Calculated properties

thermal ALD of ScSi on Sc/Si-terminated ScSi(010) (axes c < a < b) from ScI3, then SiCl4, then H2, doses: 10 Pa for 2 s then 100 Pa for 10 s then 100 Pa for 10 s, with 5 s purges
functional: a mean-field microkinetic model on RPBE//rev-vdW-DF2 (worse than guessing on published processes)
remark: this model missed its lab check; the model has no silicide that is richer in Si; saturation is unsure, as dense layers rebuild the surface; no growth of ScSi; that may be false, as this functional puts deposition too far uphill
net Sc growth per cycle (200 °C): 0.00 atoms/nm²
net Sc growth per cycle (300 °C): 0.00 atoms/nm²
net Sc growth per cycle (400 °C): 0.00 atoms/nm²